DFT results

N12 gives Mg at the Ag position (MgAg) in Y2Pd5Ag (I4/mmm) (on 1 of 4 sublattice sites) (remark: doubtful) an average DOS within approximately ±0.4 eV of the Fermi level of 0.160 states/eV per atom.

v2-sregTM predicts that Ti4Fe2Ir4Pd2ZnGa3 (Fmm2) has an average DOS within approximately ±0.4 eV of the Fermi level of 0.348 states/eV per atom, a near-EF spin polarization of 17.61 % and a largest atomic spin magnetic moment of 0.838 μB.

HSE03 predicts that Be at the Si position (BeSi) in Co2AlSi2 (P-3m1) (25% Be-doped) has an average DOS within approximately ±0.4 eV of the Fermi level of 0.460 states/eV per atom.

PBEsol gives NbCuSn (Pnma) an average DOS within approximately ±0.4 eV of the Fermi level of 0.337 states/eV per atom, a modulus of rigidity (Hill average) of 60.92 GPa, a VRH Young's modulus of 160.9 GPa, a Voigt-Reuss-Hill Poisson ratio ν_VRH of 0.321, a polycrystalline longitudinal elastic wave velocity vl of 5.040 km s⁻¹ and a transverse wave speed cT in a polycrystalline solid of 2.589 km s⁻¹.